Computed values

We ran DFT-HSE06 on Mn on Ga's site next to O on N's site in wurtzite GaN in P63mc (charge +1, spin 2, about Cs symmetry, nucleus: Ga with 4 N at 1.94 to 1.97 Å, 3.18 Å from the atom with the most spin, mean of 2 alike) and found that its CQ(⁶⁹Ga) is 8.12 MHz, its quadrupolar asymmetry parameter ηQ is 0.67, its spin density integrated over the atom's Voronoi cell is 0.009 electrons, its Ns↑ − Ns↓ in the atom's PAW sphere is 0.004 electrons and its atomic p spin population ρp (PAW sphere) is 0.007 electrons.

We ran DD-PBE0 on HSE06 geometries on the complex formed by a Be-for-Ga substitution and a Ga vacancy in monoclinic Ga2O3 (charge -1, spin 1/2, on the Ga site with 4 O at a mean 1.84 Å and the Ga site with 6 O at a mean 2.00 Å, about C1 symmetry, nucleus: Ga with 4 O at 1.80 to 1.97 Å, 2.78 Å from the atom with the most spin) (remark: this charge is never the stable one; the ground state is unsure) and found that its CQ(⁶⁹Ga) is 48.8 MHz and its spin density integrated over the atom's Voronoi cell is -0.002 electrons.